gaseous P(SH), name: (sulfanyl)phosphorus
functional: B2GP-PLYP-D3(BJ)//ωB97X-D3(BJ)
remark: the singlet is spin-contaminated, so the true gap may differ much; a ground state's spin is unsure
singlet–triplet electronic energy gap (ES − ET): 0.17 eV

gaseous MoO(NMe2)⁺, triplet, cation of: (dimethylamido)oxomolybdenum
functional: PBE0-D3(BJ)//ωB97X-D3(BJ)
remark: the singlet is spin-contaminated, so the true gap may differ much
singlet–triplet electronic energy gap (ES − ET): 0.23 eV

gaseous RhCp(NCMe), name: (acetonitrile)(cyclopentadienyl)rhodium
functional: ωB97M-V//ωB97X-D3(BJ)
remark: the singlet is spin-contaminated, so the true gap is probably about twice this
singlet–triplet electronic energy gap (ES − ET): 0.19 eV

gaseous Mo(EtCp)(CO)⁻, triplet, anion of: carbonyl(ethylcyclopentadienyl)molybdenum
functional: ωB97M-V//ωB97X-D3(BJ)
remark: the singlet is spin-contaminated, so the true gap may differ much; a ground state's spin is unsure
singlet–triplet electronic energy gap (ES − ET): 0.03 eV

gaseous CrO2Cl⁻, triplet, anion of: chlorodioxochromium
functional: r2SCAN-D4//ωB97X-D3(BJ)
remark: the singlet is spin-contaminated, so the true gap is probably about twice this
singlet–triplet electronic energy gap (ES − ET): 0.22 eV

gaseous BiCl2⁻, triplet, anion of: bismuth dichloride
functional: PBE0-D3(BJ)//ωB97X-D3(BJ)
singlet–triplet electronic energy gap (ES − ET): 0.25 eV

gaseous IrH, name: iridium monohydride
functional: r2SCAN-D4//ωB97X-D3(BJ)
remark: the singlet is spin-contaminated, so the true gap is probably about twice this
singlet–triplet electronic energy gap (ES − ET): 0.23 eV

gaseous TaH2Cl2⁻, triplet, anion of: dichlorodihydridotantalum
functional: r2SCAN-D4//ωB97X-D3(BJ)
remark: the singlet is spin-contaminated, so the true gap is probably about twice this
singlet–triplet electronic energy gap (ES − ET): 0.29 eV

gaseous WCp(CO)⁺, triplet, cation of: carbonyl(cyclopentadienyl)tungsten
functional: B2GP-PLYP-D3(BJ)//ωB97X-D3(BJ)
remark: the singlet is spin-contaminated, so the true gap is probably about twice this
singlet–triplet electronic energy gap (ES − ET): 0.31 eV

gaseous MoCl3Br2⁻, triplet, anion of: dibromotrichloromolybdenum
functional: ωB97M-V//ωB97X-D3(BJ)
remark: the singlet is spin-contaminated, so the true gap is probably about twice this
singlet–triplet electronic energy gap (ES − ET): 0.48 eV

gaseous Ni(NMe2)⁻, triplet, anion of: (dimethylamido)nickel
functional: r2SCAN-D4//ωB97X-D3(BJ)
remark: the singlet is spin-contaminated, so the true gap is probably about twice this; a ground state's spin is unsure
singlet–triplet electronic energy gap (ES − ET): 0.26 eV

gaseous MoF2(OH)⁻, triplet, anion of: difluoro(hydroxo)molybdenum
functional: PBE0-D3(BJ)//ωB97X-D3(BJ)
remark: the singlet is spin-contaminated, so the true gap is probably about twice this; a ground state's spin is unsure
singlet–triplet electronic energy gap (ES − ET): 0.40 eV

gaseous NiCl2(SMe2), name: dichloro(dimethyl sulfide)nickel
functional: B2GP-PLYP-D3(BJ)//ωB97X-D3(BJ)
remark: the singlet is spin-contaminated, so the true gap may differ much
singlet–triplet electronic energy gap (ES − ET): 0.55 eV

gaseous RhF2(OH), name: difluoro(hydroxo)rhodium
functional: B2GP-PLYP-D3(BJ)//ωB97X-D3(BJ)
singlet–triplet electronic energy gap (ES − ET): 0.28 eV

gaseous IrCl(NH2)⁻, triplet, anion of: amidochloroiridium
functional: B2GP-PLYP-D3(BJ)//ωB97X-D3(BJ)
remark: the singlet is spin-contaminated, so the true gap may differ much
singlet–triplet electronic energy gap (ES − ET): 0.21 eV

gaseous Ti(OH)⁺, triplet, cation of: hydroxotitanium
functional: r2SCAN-D4//ωB97X-D3(BJ)
remark: the singlet is spin-contaminated, so the true gap is probably about twice this; an electronic state is unsure
singlet–triplet electronic energy gap (ES − ET): 0.44 eV

gaseous Ru(Me-amd)⁺, triplet, cation of: (N,N'-dimethylacetamidinato)ruthenium
functional: r2SCAN-D4//ωB97X-D3(BJ)
remark: the singlet is spin-contaminated, so the true gap is probably about twice this
singlet–triplet electronic energy gap (ES − ET): 0.24 eV

gaseous PtO, name: platinum monoxide
functional: ωB97M-V//ωB97X-D3(BJ)
remark: the singlet is spin-contaminated, so the true gap is probably about twice this
singlet–triplet electronic energy gap (ES − ET): 0.37 eV

gaseous TiF2Cl⁻, triplet, anion of: chlorodifluorotitanium
functional: ωB97M-V//ωB97X-D3(BJ)
remark: the singlet is spin-contaminated, so the true gap may differ much; a ground state's spin is unsure
singlet–triplet electronic energy gap (ES − ET): 0.11 eV

gaseous WCl5(NHMe2)⁻, triplet, anion of: pentachloro(dimethylamine)tungsten
functional: B2GP-PLYP-D3(BJ)//ωB97X-D3(BJ)
remark: the singlet is spin-contaminated, so the true gap is probably about twice this
singlet–triplet electronic energy gap (ES − ET): 0.34 eV

gaseous TiCp(OMe), name: (cyclopentadienyl)(methoxo)titanium
functional: r2SCAN-D4//ωB97X-D3(BJ)
remark: the singlet is spin-contaminated, so the true gap is probably about twice this
singlet–triplet electronic energy gap (ES − ET): 0.34 eV

gaseous Hf(MeCp)2, name: bis(methylcyclopentadienyl)hafnium
functional: r2SCAN-D4//ωB97X-D3(BJ)
remark: the singlet is spin-contaminated, so the true gap is probably about twice this; a ground state's spin is unsure
singlet–triplet electronic energy gap (ES − ET): 0.04 eV

gaseous NbF3, name: niobium trifluoride
functional: PBE0-D3(BJ)//ωB97X-D3(BJ)
remark: the singlet is spin-contaminated, so the true gap may differ much; a ground state's spin is unsure
singlet–triplet electronic energy gap (ES − ET): 0.16 eV

gaseous Ir(C5Me5)(CO), name: carbonyl(pentamethylcyclopentadienyl)iridium
functional: PBE0-D3(BJ)//ωB97X-D3(BJ)
remark: the singlet is spin-contaminated, so the true gap may differ much; a ground state's spin is unsure
singlet–triplet electronic energy gap (ES − ET): 0.09 eV